Within crystal optics for second-harmonic generation (r2SCAN's bands, shifted to HSE06's gap), Ba1 O6 Pb1 Ti2 in R3m, no. 160 (wavelength: 1550) is found to have a spatial walk-off in the optimum phase-matching direction for SHG of 1550 nm light of 3.3 deg, an optical birefringence at 1550 nm of 0.128 and a short-wavelength phase-matching limit of the SHG output of 416 nm.
Within crystal optics for second-harmonic generation (r2SCAN+rVV10's bands, shifted to HSE06's gap), SrSiP2 in I-42d (wavelength: 1550) is found to have a spatial walk-off in the optimum phase-matching direction for SHG of 1550 nm light of 4.6 deg, an optical birefringence at 1550 nm of 0.217 and a short-wavelength phase-matching limit of the SHG output of 721 nm.
TlNbTeO5 in Cc (wavelength: 1550) was studied in crystal optics for second-harmonic generation (r2SCAN+rVV10's bands, shifted to HSE06's gap), where its spatial walk-off in the optimum phase-matching direction for SHG of 1550 nm light equals 3.1 deg, its optical birefringence at 1550 nm equals 0.139 and its short-wavelength phase-matching limit of the SHG output equals 387 nm.
O9 Ti3 Y2 in Cc, no. 9 (wavelength: 1550) was studied in crystal optics for second-harmonic generation (r2SCAN's bands, shifted to HSE06's gap), where its spatial walk-off in the optimum phase-matching direction for SHG of 1550 nm light equals 0.4 deg, its optical birefringence at 1550 nm equals 0.042 and its short-wavelength phase-matching limit of the SHG output equals 659 nm.